First-principles data

Task: estimate the HSE06-D3(BJ)//r2SCAN+rVV10 result for the etch step Cl(g) → Cl (on its neighbour Si), with the surface's Si-Si parted (the first reaction of Cl• near the C-Si back bond of (*Si)2CCl2; once the site has reacted with 1 Cl2; C in place of the reacting Si atom) on dimer-reconstructed Si(100)-(2×1) surface with each dimer atom capped by one Cl (1.18 nm² cell) (remark: this method missed its lab check on barriers; a lower path may exist; another bond may react more easily; includes the strain of a crowded layer; its electronic state is in doubt; semilocal DFT tends to lower or remove radicals' barriers; the etchant has already bound at the start; the path was followed in a higher electronic state; the saddle may be that of another motion; without the halogen atom's spin-orbit coupling).
Answer: apparent activation barrier relative to the separated reactants -0.14 eV

Q: What does r2SCAN+rVV10 give for h-BN-like ZnO with 8.33% Cd substitution on the cation sublattice, layers constrained to be planar (clamped to the wurtzite phase's (0001) plane at +3% biaxial strain, one quasi-random Zn44Cd4O48 cell)?
A: The mean Bader charge on Zn atoms is 1.31 e, the mean Bader charge on Cd atoms is 1.23 e and the mean Bader charge on O atoms is -1.30 e.

Q: What does HISS give for a Ge_Ga substituent at a Ga dangling-bond site with three N back-bonds near the Si3N4/polar-Al0.25Ga0.75N interfaces (0.6 Å into the Al0.25Ga0.75N from interface 1, the metal face, (0001), of Al0.25Ga0.75N against Si3N4) (remark: one site in one model; a hybrid's energy for a metal is a doubtful reference; not checked against measurements)?
A: The passivation reaction energy (negative if exothermic) exchanging atoms with Ge and α-Ga (Fermi level at mid-gap of Al0.25Ga0.75N) is 1.26 eV.

Task: estimate the DFT (r2SCAN) result for interstitial O near the interface of Al2O3 on cation-terminated In0.5Ga0.5As(001) (5.8 Å into the amorphous Al2O3 from interface 1, the upper cation-terminated (001) face of In0.5Ga0.5As against Al2O3, bonded to 2 Al + 1 O at charge 0, bonded to 3 Al at charge -2, Fermi level at the VBM of In0.5Ga0.5As, against O2 molecules) (remark: one site in one model; not checked against measurements).
Answer: ΔH_f (q = 0) 1.11 eV

Task: estimate the harmonic transition-state theory on r2SCAN+rVV10//rev-vdW-DF2 result for the reaction Rh(CH2CHCHCH2)(Cp)* → Rh(Cp)* + CH2CHCHCH2* on Rh(111) (remark: the same calculation in rev-vdW-DF2 missed its lab check on barriers; an adsorbate's ring lies on the surface, and has nearly left its metal; DFT didn't follow the whole path; the slab's lower magnetic state isn't used).
Answer: base-10 logarithm of the forward reaction rate constant in s⁻¹ at 200 °C 5.4, base-10 logarithm of the forward reaction rate constant in s⁻¹ at 300 °C 6.7 and base-10 logarithm of the forward reaction rate constant in s⁻¹ at 400 °C 7.7

Q: What does r2SCAN ΔSCF on r2SCAN+rVV10 geometries give for a surface Zn atom (bonded to 4 O; 2.5 Å below the adsorbate-free surface's top heavy atom) beside the adsorbed product of the step O-In(acac)2* + H2O → O-In(OH)(acac)* + Hacac (earlier: In(acac)3 binds at O-H and loses acac as Hacac) on a-InGaZnO4 (6.9 OH/nm²) (coverage 0.86 per nm²) (remark: its lab check passed, but had no case like this; one small patch, and a learned potential made the glass; the surface is metastable, as it has a lower form; its calibration, in a metal, may not carry over; the product may have lower forms)?
A: The Zn 2p3/2 core ionization energy (relative to the vacuum level of the surface with no adsorbate, calibrated using one experimental peak) is 1025.87 eV.

Q: What does r2SCAN on r2SCAN+rVV10 geometries give for a surface O atom (bonded to 2 Al, and to C of the adsorbate; 0.2 Å above the adsorbate-free surface's top heavy atom) beside intact adsorbed COS on clean α-Al2O3(0001) slab (coverage 0.73 per nm²)?
A: The ground-state QTAIM charge of O is -1.41 e and the q_Bader(O) with the core hole (hole charge included) is -0.84 e.

Q: What does ωB97M-V/SMD//B3LYP-D4 give for the second intermediate in the aqueous cleavage of the Si-Si bond of Si(SiH3)2(OH)-SiH3 (a cluster model of silicon) by OH⁻ (no further explicit waters, etchant at 1 mol/L, associative path; at this point: with the bond broken and a new group on the center)?
A: The IAO net charge q(Si) of the central atom is 1.06 e and the leaving-silicon IAO charge is -0.27 e.

Task: estimate the B3LYP-D4/C-PCM with no outer waters result for the aqueous [TaO(C6H5O3)(OH)3]⁻ ion (distorted octahedral, singlet, ligand bound by 1 carbonyl O and 1 phenolic O; ligand, in any protonation state: maltolate).
Answer: maximum harmonic frequency ω_max 3822 cm-1

Q: What does r2SCAN with half a core hole give for an O atom (of a hydroxyl; neighbours Zn at 1.99 Å (which has 4 O), In at 2.12 Å (6 O), In at 2.55 Å (6 O); H at 0.985 Å; 0.98 Å from the defect) at interstitial H (charge +1; as a hydroxyl; nearest metals Zn at 2.5 Å, Zn at 2.7 Å, Ga at 2.8 Å, In at 2.8 Å and In at 2.9 Å) in In-Ga-Zn oxide (amorphous, 2:2:1 metal atomic ratio) (1 eV broadening, energy scale calibrated to ZnO's measured peak) (remark: such values missed their lab check; a learned potential made the glass)?
A: The onset energy of the oxygen K-edge NEXAFS spectrum at the 0.25 Mb level is 533.34 eV, the intensity-weighted mean energy of the O K-edge absorption (528–548 eV) is 540.02 eV, the O K-edge XAS peak position (1st of 3 peaks) is 535.3 eV, the O K-edge absorption peak energy (2nd of 3 peaks) is 538.6 eV and the O K-edge XAS peak energy E_peak (3rd of 3) is 540.6 eV.

Task: estimate the transition-state theory with Eckart tunneling on PW6B95-D3(BJ)//ωB97X-D3(BJ) result for the gas-phase ligand exchange GeCl4 + Ga(CH3)3 → GeCl3CH3 + Ga(CH3)2Cl (remark: not checked against measurements).
Answer: log₁₀ of the rate coefficient in cm³ molecule⁻¹ s⁻¹ at 100 °C in the high-pressure limit -25.6, log₁₀ of the rate coefficient in cm³ molecule⁻¹ s⁻¹ at 200 °C in the high-pressure limit -23.4, log₁₀ of the rate coefficient in cm³ molecule⁻¹ s⁻¹ at 300 °C in the high-pressure limit -21.9 and log₁₀ of the rate coefficient in cm³ molecule⁻¹ s⁻¹ at 400 °C in the high-pressure limit -20.8

Task: estimate the RPBE result for a single gold adatom at an A-type step, with its square microfacet, on Pd(111) (remark: the same calculation in r2SCAN+rVV10 missed its lab check on metal adatoms; the slab's magnetism may be an artefact).
Answer: adsorption energy at the step foot, relative to the free atom (negative = bound) -2.731 eV

Task: estimate the non-spin-polarized r2SCAN+rVV10//rev-vdW-DF2 result for the reaction Mo(HCl)(NH)* → Mo(NH)* + HCl* on β-Mo2N(001) (remark: the same calculation in rev-vdW-DF2 missed its lab check; these minima needn't be the lowest).
Answer: ΔE‡_fwd relative to the local minimum adjoining the TS on the reactant side 0.380 eV and reverse activation barrier from the local minimum immediately after the transition state 0.170 eV

Task: estimate the DFT (r2SCAN) result for Mn on C's site in 4H-SiC (4H polytype, quasi-cubic (k) C site, charge +1, 2 unpaired electrons, Mn relaxed off the site, like an interstitial beside a vacancy).
Answer: smallest eigenvalue of the on-site force-constant matrix of Mn 9.3 eV/Å², on-site force constant of Mn along the intermediate principal axis 24.6 eV/Å² and maximum principal value of the onsite force-constant tensor Φ_ii of the manganese atom 24.7 eV/Å²

Task: estimate the hybrid DFT (HSE06) result for Mg_B in c-BN (in its lowest form at each charge) (remark: not checked against measurements).
Answer: formation energy change ΔE_form at the VBM for defect charge -1 and a -1.5% hydrostatic change in cell volume 388 meV, formation energy change ΔE_form at the VBM for defect charge -1 and a +1.5% hydrostatic change in cell volume -381 meV, change in defect formation energy at -2% biaxial strain in the (001) plane, most favorable orientation, charge state -1, Fermi level at the VBM 683 meV, change in defect formation energy at +2% biaxial strain in the (001) plane, most favorable orientation, charge state -1, Fermi level at the VBM -991 meV, change in defect formation energy at -1% strain under uniaxial stress along [110] for charge state -1, most favorable orientation, Fermi level at the VBM 145 meV and change in defect formation energy at +1% strain under uniaxial stress along [110] for charge state -1, most favorable orientation, Fermi level at the VBM -252 meV

Q: What does RPBE on r2SCAN geometries give for Ni migration by the vacancy mechanism in VN (space group P-6m2) (on N's site, paired with a vacancy of N) (remark: not checked against measurements; a lower path may be missing; activation energies built on it missed their lab check)?
A: The in-plane migration barrier, (001) plane is 2.86 eV and the maximum saddle-point energy of the dopant-moving jumps, with the lowest dopant–vacancy pair as zero is 2.86 eV.

Q: What does optB88-vdW//rev-vdW-DF2 give for the reaction Hf(CH3O)(MeCp)2* → Hf(CH3O)(MeCp)* + (MeCp)* on Hf/N-terminated HfN(100) (remark: the same calculation in rev-vdW-DF2 missed its lab check; only an estimate, as no saddle converged)?
A: The barrier height from the adsorbed reactant to the transition state is 0.12 eV.

Task: estimate the r2SCAN-D4/SMD//B3LYP-D4 result for the aqueous oxidation of the Si-H bond of Si(SiH3)(OH)2-H (a cluster model of silicon) by H2O2 with F⁻ (3 further explicit waters, etchant at 1 mol/L, its parts already together, an alternative to the lowest path found, multistep oxidation) (remark: this method missed its lab check).
Answer: Gibbs energy of activation at 25 °C taken as the largest increase from the reactants or any preceding minimum 55.5 kJ/mol

Task: estimate the optB86b-vdW on r2SCAN geometries result for Cd migration by the vacancy mechanism in Ni2Si (space group Pnma) (on Ni's site, paired with a vacancy of Ni, axes b < a < c) (remark: the same calculation in r2SCAN missed its lab check).
Answer: extrinsic diffusion activation energy (fixed vacancy concentration) 1.00 eV

Task: estimate the transition-state theory on RPBE with r2SCAN+rVV10's prefactor result for an isolated Ti atom adsorbed at the B-type ledge of Cu(111) (triangular microfacet geometry) (remark: the same calculation in r2SCAN+rVV10 missed its lab check on barriers).
Answer: periphery-diffusion hopping rate per path along the foot of the step at 25 °C 8.2e+08 s⁻¹, periphery-diffusion hopping rate per path along the foot of the step at 100 °C 4.2e+09 s⁻¹, periphery-diffusion hopping rate per path along the foot of the step at 250 °C 2.7e+10 s⁻¹ and periphery-diffusion hopping rate per path along the foot of the step at 400 °C 7.7e+10 s⁻¹

Q: What does PBEsol on rescaled r2SCAN geometries give for an excess chlorine atom in a-Ta50N32O18 (in one cell, at the highest saddle of the easiest endless path, with nearby atoms Ta 2.32, Ta 2.43, N 2.53, N 2.54, Ta 2.68, Ta 2.78 Å away, without zero-point energy) (remark: not checked against measurements; a most stable site has a host atom moved to another place, and a lower one may have been missed; for H in metallic glasses such barriers are mostly above the measured ones; a learned potential made the glass)?
A: The diffusion activation energy is 4.25 eV.

Task: estimate the r2SCAN+rVV10 result for wurtzite GaN containing 16.7 at.% indium relative to total cations ((0001) film at -2% biaxial strain, one quasi-random Ga40In8N48 cell, uniform polarization reversal through the layered hexagonal structure) (remark: this method missed its lab check; real films switch at far lower fields).
Answer: E_c,int from the path's maximum slope, forward direction 52.2 MV/cm and homogeneous-switching coercive field from the path's steepest slope, backward 52.2 MV/cm

Task: estimate the rev-vdW-DF2 result for the reaction [CH3][N]1[Si]2[N]([CH3])[C]12[CH3]* → cyclo[C(CH3)N(CH3)SiN(CH3)]* on Ni/Si-terminated NiSi(010) (axes b < a < c) (remark: not checked against measurements).
Answer: reaction energy relative to isolated adsorbed species, without coadsorbate interactions 0.00 eV

Q: What does RPBE//rev-vdW-DF2 give for the surface step Ti(CH3)Cl3* + AlCl3* → Ti(CH3)Cl2* + AlCl4* on the aluminum-terminated (110) face of Al3Ti (remark: this method puts whole depositions too far uphill)?
A: The reaction energy relative to isolated adsorbed species, without coadsorbate interactions is 0.72 eV.